DFT results

antipolar orthorhombic Pbca HfO2 with a lanthanum cation fraction of 18.8% and a compensating oxygen-vacancy concentration of 4.69% of O sites, stress-free, one quasi-random Hf26La6O61 cell
functional: DFT (PBEsol)
remark: not checked against measurements; the antipolar phase is strongly distorted
min(apc, bpc, cpc): 5.118 Å
bpc (apc ≤ bpc ≤ cpc): 5.156 Å
max(apc, bpc, cpc): 5.282 Å

thermal ALD of CoSi2 on Si-terminated CoSi2(111) from Co(Me-amd)2, then SiH3CH3, doses: 10 Pa for 2 s then 100 Pa for 10 s, with 5 s purges, Me-amd: N,N'-dimethylacetamidinate
functional: a mean-field microkinetic model on r2SCAN+rVV10//rev-vdW-DF2 (worse than guessing on published processes)
remark: this model missed its lab check; growth from the precursor alone may be false; the precursor already loosens a ligand as it lands; the model has no sink for the precursor's carbon, so any that stays limits growth; the precursor may be bound too weakly, as this method favours another spin; no growth of CoSi2, with solid C favoured; that may be false, as this functional puts deposition too far uphill
net Co gain per ALD cycle at a substrate temperature of 100 °C: 0.00 atoms/nm²
net Si gain per ALD cycle at a substrate temperature of 100 °C: 0.00 atoms/nm²

gaseous AlCl2(OEt), name: dichloro(ethoxo)aluminium
functional: binary-encounter-Bethe (BEB) theory on Hartree-Fock orbitals with an ωB97M-V threshold
remark: not checked against measurements
Maxwellian-averaged ionization rate coefficient at an electron temperature of 2 eV: 2.1e-16 m³/s
Maxwellian-averaged ionization rate coefficient at an electron temperature of 3 eV: 2.2e-15 m³/s
Maxwellian-averaged ionization rate coefficient at an electron temperature of 5 eV: 1.7e-14 m³/s
Maxwellian-averaged ionization rate coefficient at an electron temperature of 10 eV: 9.7e-14 m³/s

α-cristobalite SiO2 (101) with silanol number αOH = 4.9 nm⁻² (single silanols), Hf atom (in Cl3H2Hf2O3; bonded to 2 O and 3 Cl) of the adsorbed product of the step Hf-O-H* + HfCl4 → Hf-O-HfCl3* + HCl (earlier: HfCl4 binds at O-H and loses Cl as HCl, then H2O replaces the grafted group's Cl with OH, releasing HCl (three times)), coverage 0.61 per nm²
functional: r2SCAN on r2SCAN+rVV10 geometries
remark: the product may have lower forms
Bader charge on Hf in the ground state: 2.44 e
QTAIM charge of Hf in the presence of the core hole, including the hole's charge: 2.50 e
number of electrons gained by the adsorbate on core-hole formation from Bader analysis, which overestimates the charge transfer: 0.11

gas-phase reaction SiHCl3 + H2O → SiHCl2(OH) + HCl
functional: CCSD(T)//PBE0-D3(BJ)
remark: not checked against measurements; the barrier from the reactants' complex may be much higher
enthalpy of activation, ΔH‡, at T = 298 K for a single step, with separated reactants as the zero of enthalpy: 79.4 kJ mol⁻¹

unsaturated bond on a Ga atom bonded to three N atoms, close to the interface of SiO2 on the polar faces of GaN, 0.7 Å into the GaN from interface 1, the Ga face, (0001), of GaN against SiO2, total charge 0, reaction: Ga• + H2 → Ga-H + H
functional: hybrid DFT (HSE06)
remark: one path at one site in one model; the released atom ends up bonded, not free; the reactants have a lower arrangement; not checked against measurements
energy difference between final and initial states, E_f − Ei: 0.14 eV

amorphous InGaZnO4 generated with a cooling rate of 3 K/ps, In atom (bonded to 5 O; 3.66 Å from the defect) at interstitial H (charge +1; as a hydroxyl; nearest metals Zn at 2.3 Å, Ga at 2.4 Å, Zn at 2.4 Å, In at 2.6 Å and Zn at 2.7 Å)
functional: DFT (r2SCAN)
remark: not checked against measurements; a learned potential made the glass; without the cell's charged background, about 0.2 eV higher per unit of positive charge; with the core hole its sign may differ
initial-state chemical shift of the In 1s binding energy from its mean in the defect-free film: 0.44 eV
In 1s BE shift (initial state only, same atom, defective minus pristine): -0.02 eV

[Ga(CH3N5)(OH)2(H2O)3]⁺ cation in water, octahedral, singlet, ligand bound by 1 ring N, protonated at ring N; ligand, in any protonation state: 5-aminotetrazolate
functional: ωB97M-V/SMD//B3LYP-D4 with 12 explicit outer waters
combined IAO charge of all outer-sphere H2O molecules: 0.24 e